Measurements on SiC (3C, F-43m) find a smallest direct gap of 6.0 eV (298 K). mBJ predicts that 15R-SiC in R3m has a calculated Eg^dir of 4.239 eV. PBE0@PBE gives CaAl2SnO6 in R32 (P = 15 GPa) a calculated Eg^dir of 3.691 eV.